[transition-state theory on optB88-vdW//r²SCAN+rVV10] clean Cu(111), reaction [C2H5O]* + Ru(EtCp)2 → EtCp* + [C2H5O]Ru(EtCp) (Ru(EtCp)2 = bis(ethylcyclopentadienyl)ruthenium) at a full inhibitor layer of ethanol (bound by EtOH → C2H5O* + ½ H2; 4.7 per nm²), less one molecule per cell,, at a gas pressure of 10 Pa, in a 1.48 nm² simulation cell (remark: not checked against measurements; a lower path may exist; an inhibitor lifts off the surface, over an unknown barrier; from a constrained structure, not a true saddle; with estimated vibrations): log10 of the rate constant of the reaction from the adsorbed state in s⁻¹ (250 °C) = -9.1
[transition-state theory on HSE06-D3(BJ)//r²SCAN+rVV10] a-Si3N4 slab terminated by NH2 (4.3 nm⁻²) and NH (4.3 nm⁻²), reaction [C11H19O2]* + MoCl5 → Cl* + [C11H19O2]MoCl4 at a full inhibitor layer of 2,2,6,6-tetramethyl-3,5-heptanedione (enol) (bound by Hthd + NH2* → C11H19O2* + NH3; 1.7 per nm²), less one molecule per cell,, at a gas pressure of 10 Pa, in a 1.16 nm² simulation cell (remark: not checked against measurements; a higher saddle may lie on the way; from a constrained structure, not a true saddle; its edge-sharing tetrahedra may be unusually reactive; its electronic state is in doubt; one patch of a glass that a learned potential made; the adsorbed precursor is ionized, so this holds only at about one per cell; the reference layer relaxed to a lower form; the slab has a lower form; with estimated vibrations): log10 of the rate constant of the reaction from the adsorbed state in s⁻¹ (400 °C) = -18.0
[transition-state theory on optB88-vdW//r²SCAN+rVV10] Si0.5Ge0.5(100)-(2×1):H (1 H per dimer atom), reaction Si-H* + SiH2Cl2 → Si-Cl* + SiH3Cl, at a gas pressure of 10 Pa, in a 1.22 nm² simulation cell (remark: r2SCAN+rVV10 missed its lab check on sticking probabilities; one random arrangement of the alloy; with estimated vibrations): log10 of the rate constant of the reaction from the adsorbed state in s⁻¹ (250 °C) = -1.0
[transition-state theory on optB88-vdW//r²SCAN+rVV10] amorphous HfO2 with 6.7 OH per nm², reaction O-H* + HfCp(NMe2)3 → O-Hf(C5H5)(NMe2)2* + HNMe2 (HfCp(NMe2)3 = (cyclopentadienyl)tris(dimethylamido)hafnium) at a full inhibitor layer of ethanethiol (bound by EtSH + OH* → C2H5S* + H2O; 3.3 per nm²), less one molecule per cell,, 1.19 nm² cell, gas at 10 Pa (remark: not checked against measurements; a lower path may exist; one patch of a glass that a learned potential made; with estimated vibrations): log10 of the rate constant of the reaction from the adsorbed state in s⁻¹ (250 °C) = -5.2
[transition-state theory on ωB97M-V//r²SCAN+rVV10] a-SiO2 slab with 4.1 surface OH per nm², reaction O-H* + HfCp2Me2 → O-Hf(C5H5)2Me* + CH4 (HfCp2Me2 = bis(cyclopentadienyl)dimethylhafnium) at a full inhibitor layer of acetic acid (bound by AcOH + OH* → C2H3O2* + H2O; 3.4 per nm²), at a gas pressure of 10 Pa, in a 1.45 nm² simulation cell (remark: not checked against measurements; one patch of a glass that a learned potential made; the slab has a lower form; with estimated vibrations): log10 of the rate constant of the reaction from the adsorbed state in s⁻¹ (250 °C) = -4.1
[transition-state theory on HSE06-D3(BJ)//r²SCAN+rVV10] amorphous Al2O3 with 7.2 OH per nm², reaction Mo(CO)6 → Mo(CO)5* + CO at a full inhibitor layer of methanesulfonic acid (bound by MeSO3H + OH* → CH3SO3* + H2O; 3.6 per nm²), less one molecule per cell,, 1.11 nm² cell, gas at 10 Pa (remark: not checked against measurements; from a constrained structure, not a true saddle; one patch of a glass that a learned potential made; the slab has a lower form; with estimated vibrations): log10 of the rate constant of the reaction from the adsorbed state in s⁻¹ (250 °C) = -4.5
[transition-state theory on optB88-vdW//r²SCAN+rVV10] clean W(110), reaction Hf(OtBu)4 → Hf(OtBu)3* + OtBu* (Hf(OtBu)4 = tetrakis(tert-butoxo)hafnium) at a full inhibitor layer of ethanol (bound by EtOH → C2H5O* + ½ H2; 6.7 per nm²), at a gas pressure of 10 Pa, in a 1.48 nm² simulation cell (remark: not checked against measurements; from a constrained structure, not a true saddle; with estimated vibrations): log10 of the rate constant of the reaction from the adsorbed state in s⁻¹ (250 °C) = -58.7
[transition-state theory on HSE06-D3(BJ)//r²SCAN+rVV10] amorphous Si2N2O (1.7 NH2/nm², 3.4 OH/nm², 3.4 NH/nm²), reaction O-H* + HfCl4 → O-HfCl3* + HCl at a full inhibitor layer of (dimethylamino)trimethylsilane (bound by SiMe3(NMe2) + H* → SiC3H9* + C2H7N; 2.5 per nm²), at a gas pressure of 10 Pa, in a 1.18 nm² simulation cell (remark: not checked against measurements; from a constrained structure, not a true saddle; its edge-sharing tetrahedra may be unusually reactive; one patch of a glass that a learned potential made; the slab has a lower form; with estimated vibrations): log10 of the rate constant of the reaction from the adsorbed state in s⁻¹ (250 °C) = -8.1
[transition-state theory on optB88-vdW//r²SCAN+rVV10] clean Ru(0001), reaction [C6H17N2Si]* + Ti(NMe2)4 → NMe2* + [C6H17N2Si]Ti(NMe2)3* (Ti(NMe2)4 = tetrakis(dimethylamido)titanium) at a full inhibitor layer of bis(dimethylamino)dimethylsilane (bound by SiMe2(NMe2)2 → SiC6H17N2* + ½ H2; 1.9 per nm²), less one molecule per cell,, at a gas pressure of 10 Pa, in a 1.57 nm² simulation cell (remark: not checked against measurements; from a constrained structure, not a true saddle; with estimated vibrations): log10 of the rate constant of the reaction from the adsorbed state in s⁻¹ (250 °C) = -16.6
[transition-state theory on HSE06-D3(BJ)//r²SCAN+rVV10] Cu2O(100) surface bearing 5.6 bridging OH groups per nm², representing the native oxide of copper, reaction Hf(OiPr)4 → Hf(OiPr)3* + OiPr* (with further changes of bonds; Hf(OiPr)4 = tetraisopropoxohafnium), at a gas pressure of 10 Pa, in a 1.43 nm² simulation cell (remark: r2SCAN+rVV10 missed its lab check on sticking probabilities; a lower path may exist; crowded by its periodic images; includes a rearrangement of the surface; with estimated vibrations): log10 of the rate constant of the reaction from the adsorbed state in s⁻¹ (250 °C) = 7.1
[transition-state theory on optB88-vdW//r²SCAN+rVV10] bare Mo(110), reaction [C4H9S]* + MoOCl4 → Cl* + [C4H9S]MoOCl3* at a full inhibitor layer of butanethiol (bound by BuSH → C4H9S* + ½ H2; 5.9 per nm²), 1.54 nm² cell, gas at 10 Pa (remark: not checked against measurements; each molecule is taken to wait as the bound ion; from a constrained structure, not a true saddle; the adsorbed precursor is ionized, so this holds only at about one per cell; the top may be a constrained point on the way into the layer; with estimated vibrations): log10 of the rate constant of the reaction from the adsorbed state in s⁻¹ (400 °C) = -4.7
[transition-state theory on HSE06-D3(BJ)//r²SCAN+rVV10] monoclinic ZrO2(-111), hydroxylated (4.5 bridging OH per nm²), reaction O-H* + Ru(EtCp)2 → O-Ru(EtCp)* + EtCpH (Ru(EtCp)2 = bis(ethylcyclopentadienyl)ruthenium) at a full inhibitor layer of butylphosphonic acid (bound by BuPO3H2 + OH* → PC4H10O3* + H2O; 4.5 per nm²), at a gas pressure of 10 Pa, in a 1.33 nm² simulation cell (remark: not checked against measurements; from a constrained structure, not a true saddle; the reference layer relaxed to a lower form; with estimated vibrations): log10 of the rate constant of the reaction from the adsorbed state in s⁻¹ (250 °C) = -86.2
[transition-state theory on ωB97M-V//r²SCAN+rVV10] Si(100)-(2×1), with one H on each dimer atom, reaction Si-H* + SiHCl3 → Si-SiHCl2* + HCl, 1.18 nm² cell, gas at 10 Pa (remark: r2SCAN+rVV10 missed its lab check on sticking probabilities; with estimated vibrations): log10 of the rate constant of the reaction from the adsorbed state in s⁻¹ (250 °C) = -7.5
[transition-state theory on ωB97M-V//r²SCAN+rVV10] a-TiO2 slab with 4.1 surface OH per nm², reaction [C2H3O2]* + HfCl4 → Cl* + [C2H3O2]HfCl3* at a full inhibitor layer of acetic acid (bound by AcOH + OH* → C2H3O2* + H2O; 4.1 per nm²), less one molecule per cell,, at a gas pressure of 10 Pa, in a 1.46 nm² simulation cell (remark: not checked against measurements; one patch of a glass that a learned potential made; with estimated vibrations): log10 of the rate constant of the reaction from the adsorbed state in s⁻¹ (250 °C) = 3.8
[transition-state theory on rev-vdW-DF2//r²SCAN+rVV10] a-Ta2O5 slab with 4.7 surface OH per nm², reaction C4H12NSi* + H2O → C4H13NOSi + H* at a full inhibitor layer of bis(dimethylamino)dimethylsilane (bound by SiMe2(NMe2)2 + H* → SiC4H12N* + C2H7N; 3.1 per nm²), at a gas pressure of 10 Pa, in a 1.27 nm² simulation cell (remark: r2SCAN+rVV10 missed its lab check on layers' densities and losses; a higher saddle may lie on the way; one patch of a glass that a learned potential made; the slab has a lower form; with estimated vibrations): log10 of the rate constant of the reaction from the adsorbed state in s⁻¹ (250 °C) = -2.8